First-principles data

We ran DFT-PBEsol on C-substituted HfO2 with the tetragonal P42/nmc structure and an C cation fraction of 6.25% (stress-free, Hf30C2O64 SQS supercell, one configuration) (remark: not checked against measurements; the tetragonal cell is distorted, and is tetragonal only on average; the cell is held, and may deform if free) and found that its average high-frequency dielectric constant ε_∞ is 5.00.
We ran DFT-r2SCAN on Al/F co-substituted polar orthorhombic ZrO2, Al at 12.5% of the cation sublattice and F at 6.25% of the anion sublattice (stress-free, Zr28Al4O60F4 SQS supercell, one configuration) (remark: not checked against measurements; the polar phase is strongly distorted; a more distorted form of the stress-free polar phase is lower) and found that its average high-frequency dielectric constant ε_∞ is 4.65.
When La,Ga-codoped t-ZrO2 (P42/nmc) with 6.25% La and 6.25% Ga on the cation sublattice and 3.12% of O sites vacant for charge compensation (stress-free, Zr28La2Ga2O62 SQS supercell, one configuration) is calculated with DFT (LDA) (remark: not checked against measurements; the tetragonal cell is distorted, and is tetragonal only on average), the average high-frequency dielectric constant ε_∞ is 5.38.
When monoclinic (P21/c) Hf0.5Zr0.5O2 with Ga on 6.25% of the cation sites and compensating vacancies on 1.56% of the O sites (stress-free, one quasi-random Hf15Zr15Ga2O63 cell) is calculated with DFT-PBEsol (remark: not checked against measurements), the average high-frequency dielectric constant ε_∞ is 5.06.